Computed values

DFT-r2SCAN gives Hf₂CN₄ (P3̄m1, no. 164) a formation energy of -1.4 eV/atom. DFT-r2SCAN gives TaRuCoMg (F4̄3m, no. 216) (in the TaRuCoZn lattice) a magnetic moment of 0.0 μB/atom.